Simulation summary

PET-MAD-S 1.6 (machine-learned potential) gives monoclinic Sc3Te4 in C2/m, No. 12 a lowest zone-centre optic mode frequency (negative when imaginary) of 74.25 cm-1. PET-OMat-S (machine-learned potential) gives YGa4 in Imma a lowest zone-centre optic mode frequency (negative when imaginary) of 57.37 cm-1. MACE-MPA-0 (machine-learned potential) predicts that tetragonal Y2Sc4Sn3O2 in I4/mmm, No. 139 has a lowest zone-centre optic mode frequency (negative when imaginary) of 61.26 cm-1. PET-OMat-S (machine-learned potential) gives MoGaO4 in I41md a lowest zone-centre optic mode frequency (negative when imaginary) of 133.2 cm-1.